First-principles data

Crystal	System	Method	Remark	Shortest Ar–host distance [Å]	Argon coordination number
an extra Ar atom in amorphous WSi2	mean over cells, at the highest saddle of the easiest endless path	r2SCAN	a learned potential made the glass	2.50	4.3